orthorhombic tridymite (silicon(IV) oxide) (C222₁, no. 20) ([100] axis strained by +2%, remaining dimensions unchanged) was studied in PET-OMat-S (machine-learned potential), where its energy relative to the unstrained cell equals 1.427 meV/atom and its uniaxial stress, positive in tension equals 1.441 GPa.